## Cd2SeTe [P3m1], magnesium on the cadmium site (next to 1 Se and 3 Te), 1 out of 16
DFT-PBEsol results
energy of substitution: -1.00 eV